Simulation summary

1. tetragonal LaPtGe(110) surface in I41md, #109, t_film = 4.6 Å: DFT (PBE) DOS near E_F (about ±0.2 eV) 0.570 states/eV per atom
2. tetragonal Al3P2As(100) surface in I-4m2, #119, t_film = 3.9 Å: PET-OMat-S (machine-learned potential) specific surface energy 0.65 J/m^2
3. rhombohedral alumina (Al2O3) in R3m, #160, N atom occupying an O lattice site (site 2 of 3), biaxial ε_∥ = -2% on (0001), 16.7% N: PBE+D2 total magnetic moment per cell 0.997 μB, largest on-site spin moment 0.456 μB
4. orthorhombic MgCdZn2O4(010) surface in Amm2, #38, t_film = 12.0 Å: DFT (PBE) mean distance to the closest neighbouring atom 1.968 angstrom, z_max − z_min of the slab's atomic positions 10.88 angstrom, min. internuclear distance 1.907 angstrom